Simulation summary

rev-vdW-DF2 gives Sc(acac)3 adsorbed on Al/Sc-terminated Al3Sc(111) precovered with 15.3 Al per nm² (2.03 nm² cell, acac: acetylacetonate) (remark: the surface itself rearranges; an adsorbed state may be short-lived) a d(Sc–C) in the adsorbate of 2.68 Å.
r2SCAN+rVV10 on rescaled PBEsol geometries predicts that an open-type step running in the [11-2] direction on the (111) facet with nitrogen termination of titanium mononitride (TiN) (space group Fm-3m) (unreconstructed one-layer steps separated by 8.9 Å terraces on vicinal (243), minimum-energy edge termination in PBEsol with chemical potentials halfway between their limits, edge atom with fewest neighbors is N with 3, 1 fewer N per repeat length than bulk and terraces account for) (remark: this method missed its lab check; the unreconstructed terrace may be unstable against steps) has an E_step per period (μ halfway between the pure-element limits) of -1110 meV, a step formation energy β per unit length (chemical potentials halfway between the elemental limits) of -214.1 meV/Å, a step formation energy per period in the Ti-rich limit (μ_Ti of pure Ti) of -3156 meV and a step formation energy per period in the N-rich limit (μ_N of pure N) of 935 meV.
HSE06 on r2SCAN geometries gives the metal atom (of those within 4 Å) whose 1s level changes most at interstitial H (charge +1) in Ga-Zn-O in the amorphous phase (Ga:Zn at. ratio 1:1) (remark: such values missed their lab check; a learned potential made the glass; some sites include a lasting rearrangement of the glass) a mean absolute ⁶⁷Zn quadrupolar coupling constant C_Q over 14 sites where that atom is Zn of 30.1 MHz, a smallest absolute ⁶⁷Zn NQCC (C_Q) of 14 sites with Zn in that position of 12.2 MHz, a largest absolute ⁶⁷Zn quadrupole coupling constant C_Q among 14 sites occupied by Zn of 50.5 MHz, a SD (1σ) of abs(C_Q) for ⁶⁷Zn over 14 Zn sites of 12.2 MHz, a mean abs(C_Q) of ⁷¹Ga for 18 sites with Ga as that atom of 16.8 MHz and a minimum magnitude of C_Q(⁷¹Ga) over 18 such Ga sites of 4.9 MHz.
r2SCAN ΔSCF gives a Ru atom (bonded to 1 O at 1.93 Å and 9 Ru at 2.55 to 2.77 Å; bonded to the added O; 4.1 Å into the electrode from the electrode's other outer plane) at interstitial O (3.5 Å into the electrode from the electrode's outer plane) in a stack of a-SiO2 between two Ru(0001) contacts (1.1 extra O/nm²) (remark: atoms' shifts narrowly missed their lab check; one small model of the interface) a Ru 3d chemical shift with respect to RuO4 vapour (solid's binding energy from the Fermi level, vapour's from the vacuum level) of -14.93 eV and a Ru 3d BE shift vs. the mean BE inside the defect-free electrode of 0.19 eV.
r2SCAN+rVV10//rev-vdW-DF2 predicts that the SiH3SiHSiH3 adsorbate on a Sc/Si-terminated ScSi(010) slab (bulk axes c < a < b) (remark: the same calculation in rev-vdW-DF2 missed its lab check) has a formation energy referenced to gas-phase SiH4 and H2 of -1.87 eV.
DFT (r2SCAN) gives an O atom (bonded to 3 Ga; 3.14 Å from the defect) at an O vacancy (charge +2; the missing O was bonded to 2 Ga and 1 Zn; nearest metals Ga at 2.0 Å, Ga at 2.3 Å, Zn at 2.5 Å, Ga at 3.1 Å and Ga at 3.4 Å) in Ga-Zn-O in the amorphous phase (Ga:Zn at. ratio 2:1) (remark: not checked against measurements; a learned potential made the glass; includes a lasting rearrangement of the glass; without the cell's charged background, about 0.2 eV higher per unit of positive charge; with the core hole its sign may differ) an O 1s binding energy shift without final-state effects, relative to the O average in the defect-free film of 0.76 eV and an initial-state O 1s core-level shift (CLS) from the same atom's binding energy in the pristine structure of 0.26 eV.
rev-vdW-DF2 gives Al(CH3)F(a) → Al(CH3)(a) + F(a) on the Al-terminated (10-11) face of Ni2Al3 (remark: this method missed its lab check) an activation barrier relative to the adsorbed reactant of 0.37 eV.
HSE06 on r2SCAN+rVV10 geometries predicts that antipolar orthorhombic (Pbca) Hf0.75Zr0.25O2 doped with 6.25 cat.% Si (0 GPa, Hf23Zr7Si2O64 quasirandom supercell, single configuration) (remark: not checked against measurements) has an energy referenced to the polar Pca21 structure of 23.1 meV per formula unit.
HSE06 on r2SCAN geometries gives an In atom (bonded to 5 O; 3.66 Å from the defect) at an O vacancy holding one H (charge +1; as H on metal; the missing O was bonded to 3 In and 1 Zn; nearest metals In at 2.3 Å, In at 2.4 Å, In at 2.4 Å, Zn at 2.7 Å and In at 2.9 Å) in In-Zn-O in the amorphous phase (In:Zn at. ratio 2:1) (remark: such values missed their lab check, which had only other elements; a learned potential made the glass; the structure isn't a minimum in HSE06; includes a lasting rearrangement of the glass; the sign means little, as η is near 1) a ¹¹⁵In quadrupolar coupling constant C_Q of 101 MHz.
PBEsol ΔSCF on r2SCAN geometries gives Al on Ga's site next to interstitial Li in wurtzite GaN (space group P63mc) (charge +1, atom: N with 1 Al at 1.92 Å, 1 Li at 1.97 Å and 3 Ga at 2.00 to 2.02 Å, 1.9 Å from the defect) (remark: such values missed their lab check) a N 1s core-electron binding energy shift (ΔCEBE) relative to the pristine lattice of 0.49 eV.
r2SCAN+rVV10 on rescaled rev-vdW-DF2 geometries predicts that a layer of atomically adsorbed N on the TiSi(210) face terminated by both Si and Ti (axes b < c < a, 5.1 N atoms/nm²) (remark: the same calculation in rev-vdW-DF2 missed its lab check on pure metals) has an average adsorption energy per N atom relative to NH3(g) − 3/2 H2(g), negative if exothermic of -0.21 eV.
r2SCAN-D4//ωB97X-D3(BJ) gives the gas-phase reaction of the precursor Rh(C2H4)(acac) with the co-reactant CH4, giving RhH(C2H4)(acac)(CH3) by oxidative addition (acac: acetylacetonate) (remark: the same calculation in ωB97M-V missed its lab check on transition metals' reaction enthalpies) a heat of reaction ΔH at 298 K of -34.4 kJ/mol.
RPBE//r2SCAN+rVV10 predicts that the ligand transfer F* + BCl3 → Cl* + BFCl2, which hands Cl to a top Zr atom (originally bonded to 5 F and 3 O; already with 1 Cl in place of as many F) on fluorine-terminated m-ZrO2(-111) with a F surface density of 18.0 nm⁻² (periodic surface cell, 1.33 nm² in area) (remark: not checked against measurements; a surface atom is also pulled from its site; the product has a lower form; the starting surface has a lower form; the surface is metastable, as it has a lower form) has an E_rxn, isolated reactants to isolated products of -1.02 eV and a desorption energy of the product molecule of -0.83 eV.
rev-vdW-DF2//r2SCAN+rVV10 predicts that the reaction Zr* + 4 F* + 4 H2(g) → Zr vacancy + ZrH4(g) + 4 HF(g) at a top Zr atom (originally bonded to 6 F; already out on the surface, 6.4 Å from its lattice site) on fluorine-terminated m-ZrO2(-111) with a F surface density of 18.0 nm⁻² (rebuilt surface geometry, in-plane cell area 1.33 nm²) (remark: r2SCAN+rVV10 missed its lab check on which materials etch; the surface has many rebuilt forms, and lower ones may exist; the surface is metastable, as it has a lower form) has an overall reaction energy per atom removed of 11.57 eV.
ωB97M-V/SMD//B3LYP-D4 predicts that the wet-etch reaction in which aqueous F⁻ breaks the Si-Si bond of silicon modeled as a SiH2(SiH3)-SiH3 cluster (6 additional explicit water molecules, 1 M etchant, associative mechanism) (remark: this method missed its lab check) has an electronic complexation energy (reactant complex minus separated reactants) of -26.9 kJ/mol, a relative electronic energy of TS1 (Si–F bond forming, separated reactants = 0) of 6.7 kJ/mol, an electronic energy of intermediate 1 (adduct) referenced to the infinitely separated reactants of 0.5 kJ/mol, an electronic energy of the bond-cleaved second intermediate (new substituent at the center) measured from the reactants at infinite separation of 35.2 kJ/mol, a ΔEel of INT3 relative to the separated reactants, bond broken and new group on the center of 31.8 kJ/mol and a TS4 (2-fold H transfer) ΔEel vs. infinitely separated reactants of 59.7 kJ/mol.
RPBE//rev-vdW-DF2 gives the reaction SiH2I2* → SiH2I* + I* on Si-terminated Mo3Si(110) precovered with 3.0 CO per nm² (slab area 1.35 × 10⁻¹⁴ cm² per cell) a transition-state energy relative to the gas-phase reactant of -0.59 eV and a ΔEa,app (covered − clean), with gas-phase reference states of 0.13 eV.